We ran rVV10 on C4H10S [P1] and found that its m_e* is 1.02 m_0.
We ran vdW-DF-C09 on 15R-ZnS [R3m] and found that its m_e* is 0.16 m_0. Experimentally, ZnS (phase not stated) has an electron mass of 0.28 m_e (300 K).
When CdClI [P2_1/m] (+3.6% uniaxial strain parallel to [001]) is calculated with r²SCAN+D3(BJ), the m_e* is 0.32 m_0.
When C6H6IP [P2_1/m] ([010] axis strained by -2.4%, remaining dimensions unchanged) is calculated with r²SCAN+D3(BJ), the m_e* is 1.25 m_0.
We ran LMBJ on BaHfAs2O8 [P-3m1] and found that its m_e* is 0.63 m_0.
We ran r2SCAN on CaS2 [C2/c] (remark: doubtful) and found that its m_e* is 0.33 m_0.
We ran r²SCAN+D3(BJ)-ATM on C6HF5O [Cc] and found that its m_e* is 0.65 m_0.
We ran r2SCAN on KBaHgSb [P-43m] and found that its m_e* is 0.38 m_0.
When K2TaNbO6 [Cm] (+2% uniaxial strain parallel to [001]) is calculated with PBEsol (remark: doubtful), the m_e* is 0.54 m_0.
We ran PBEsol on Sc2InSe4Cl [C2/m] (remark: doubtful: the gap is so narrow that the bands may be inverted) and found that its m_e* is 0.34 m_0.
When YCuS2 [C2/m] (constrained to the YCuSe2 lattice) is calculated with HSE12s (remark: doubtful), the m_e* is 0.91 m_0.
When K6AsBi [P-6m2] is calculated with SCAN+rVV10, the m_e* is 0.11 m_0.
When MnGe2O5 [P-1] is calculated with r2SCAN (remark: not the ground state), the m_e* is 0.31 m_0.
We ran LDA on Na2HgMnCl6 [R3] (remark: doubtful) and found that its m_e* is 1.06 m_0.
When Ga3AlSb4 [Cm] is calculated with r2SCAN, the m_e* is 0.05 m_0.
We ran vdW-DF-cx on BaSrRhH5 [Imm2] (+2.4% uniaxial strain along [100]) and found that its m_e* is 0.67 m_0.
We ran r2SCAN on BaAl2Ga2O7 [P6_3/m] (3 GPa) and found that its m_e* is 0.39 m_0.
We ran r2SCAN on HgMg4S5 [I-4] (+4.5% uniaxial strain parallel to [110]) and found that its m_e* is 0.31 m_0.
When Ga2F3 [C2/m] (at 4 GPa) is calculated with PBEsol, the m_e* is 0.60 m_0.
We ran PBEsol+D3(BJ) on TlInCl6 [C2] (-2.4% (001) biaxial strain) and found that its m_e* is 0.94 m_0.
When Pb3S2Te [Immm] is calculated with r²SCAN-L (remark: doubtful), the m_e* is 0.18 m_0.
We ran LDA on C6H6S6 [P2_1/c] ([010] axis strained by +2.4%, remaining dimensions unchanged) (remark: doubtful: a control may not isolate what it is meant to, or may not be quite as described) and found that its m_e* is 1.63 m_0.
We ran r²SCAN+D3(BJ) on Sb2Te3 [P2_1/m] and found that its m_e* is 0.08 m_0.
When Mg4HgPbSe4Te2 [Cm] (+3% (010) biaxial strain) is calculated with r2SCAN, the m_e* is 0.27 m_0.